Computed values

| Compound | Symmetry | System | Method | Remark | Result |
|---|---|---|---|---|---|
| NbSi4C3Ge2 | P3m1 | at 12 GPa | r²SCAN | - | D(E) averaged from about 0.2 eV below to about 0.2 eV above EF 0.293 states/eV per atom |
| orthorhombic CoNiGe2 | Pmc21, No. 26 | +1.12% shear strain between [100] and [010] | GGA-PBE | - | D(E) averaged from about 0.2 eV below to about 0.2 eV above EF 0.363 states/eV per atom; total energy per atom referenced to zero strain 0.433 meV atom⁻¹; τ_shear 0.913 GPa |
| tetragonal InGaN2 | P4/mmm, No. 123 | - | GGA-PBE | doubtful | D(E) averaged from about 0.2 eV below to about 0.2 eV above EF 0.100 states/eV per atom |
| trigonal In2CeAs2 | P-3m1, No. 164 | - | GGA-PBEsol | doubtful | D(E) averaged from about 0.2 eV below to about 0.2 eV above EF 2.045 states/eV per atom |
| Nb5S8 | - | 2D sheet, +0.8% biaxial strain in its plane | RPBE | doubtful | D(E) averaged from about 0.2 eV below to about 0.2 eV above EF 0.377 states/eV per atom |
| TaNbTe4 | - | 2D sheet | GGA-PBE | - | D(E) averaged from about 0.2 eV below to about 0.2 eV above EF 0.928 states/eV per atom |
| orthorhombic Ni2GeSi | Pmn21, No. 31 | - | r²SCAN | - | D(E) averaged from about 0.2 eV below to about 0.2 eV above EF 0.243 states/eV per atom |
| tetragonal ZnSbAsO | P4/nmm, No. 129 | at 3 GPa | r²SCAN | - | D(E) averaged from about 0.2 eV below to about 0.2 eV above EF 0.106 states/eV per atom |
| tetragonal Re2AgIn | P4/mmm, No. 123 | - | GGA-PBE | - | D(E) averaged from about 0.2 eV below to about 0.2 eV above EF 1.127 states/eV per atom; average electron speed at the Fermi level 3.995 10⁵ m/s |
| monoclinic Ag2Cu3NiSn2 | Pm, No. 6 | +3% uniaxial strain along [001] | GGA-PBEsol | - | D(E) averaged from about 0.2 eV below to about 0.2 eV above EF 0.359 states/eV per atom; total energy per atom referenced to zero strain 4.014 meV atom⁻¹; uniaxial normal stress (compression negative) 2.677 GPa |
| tetragonal Ta3Ag3Sn2 | P4mm, No. 99 | - | LDA | - | D(E) averaged from about 0.2 eV below to about 0.2 eV above EF 0.543 states/eV per atom |
| hexagonal CuHg3 | P63/mmc, No. 194 | - | GGA-PBEsol | - | D(E) averaged from about 0.2 eV below to about 0.2 eV above EF 0.302 states/eV per atom; total-energy difference E − E_Pm-3m -45.71 meV atom⁻¹ |
| monoclinic Ni3Ag3Sn2 | Pm, No. 6 | - | r²SCAN | - | D(E) averaged from about 0.2 eV below to about 0.2 eV above EF 0.445 states/eV per atom |
| PdNi2 | Immm | -0.75% uniaxial strain along [001] | WC | - | D(E) averaged from about 0.2 eV below to about 0.2 eV above EF 1.698 states/eV per atom; average electron speed at the Fermi level 2.353 10⁵ m/s; spin polarization near EF -82.48 %; largest atomic spin magnetic moment 0.770 μ_B |
| WN | P63/mmc | - | rSCAN | - | D(E) averaged from about 0.2 eV below to about 0.2 eV above EF 0.388 states/eV per atom; average electron speed at the Fermi level 8.240 10⁵ m/s |
| hexagonal AlCu | P-6m2, No. 187 | +1.6% biaxial strain in the (0001) plane | vdW-DF2 | - | D(E) averaged from about 0.2 eV below to about 0.2 eV above EF 0.294 states/eV per atom; total energy per atom referenced to zero strain 2.179 meV atom⁻¹; mean in-plane stress (negative in compression) 1.611 GPa |
| monoclinic Mn2Ni4ZnGe | C2/m, No. 12 | -2.4% uniaxial strain along [001] | LDA | - | D(E) averaged from about 0.2 eV below to about 0.2 eV above EF 0.432 states/eV per atom; spin polarization near EF 8.13 %; largest atomic spin magnetic moment 3.418 μ_B |
| rhombohedral gallium antimonide | R-3m, No. 166 | - | LDA | doubtful | D(E) averaged from about 0.2 eV below to about 0.2 eV above EF 0.043 states/eV per atom |
| tetragonal TaW2N3 | I4/mmm, No. 139 | - | GGA-PBEsol | - | D(E) averaged from about 0.2 eV below to about 0.2 eV above EF 0.557 states/eV per atom |
| BaZrIn6 | P4/mmm | +1% uniaxial strain along [001] | revPBE | - | D(E) averaged from about 0.2 eV below to about 0.2 eV above EF 0.544 states/eV per atom; total energy per atom referenced to zero strain 0.393 meV atom⁻¹; uniaxial normal stress (compression negative) 0.486 GPa |
| orthorhombic distrontium cuprate | Immm, No. 71 | +1.5% uniaxial strain along [010], other dimensions held | revTPSS | - | D(E) averaged from about 0.2 eV below to about 0.2 eV above EF 0.118 states/eV per atom |
| CdNiTe2 | R-3m | - | GGA-PBEsol | - | D(E) averaged from about 0.2 eV below to about 0.2 eV above EF 0.544 states/eV per atom; average electron speed at the Fermi level 6.183 10⁵ m/s |
| tetragonal tantalum disilicide | I4/mmm, No. 139 | - | optB88-vdW | - | D(E) averaged from about 0.2 eV below to about 0.2 eV above EF 0.291 states/eV per atom; average electron speed at the Fermi level 7.490 10⁵ m/s |
| B2 AuMg | Pm-3m | - | LDA (VWN) | - | D(E) averaged from about 0.2 eV below to about 0.2 eV above EF 0.281 states/eV per atom |